GGA-PBEsol gives the (110) CrCo4 surface in No. 87 (3.9 Å thick film) (remark: doubtful) a surface energy of 3.33 J/m2.

r²SCAN gives the (100) surface of BaPtGa in P4/nmm (4.6 Å film) a surface energy of 0.53 J/m2.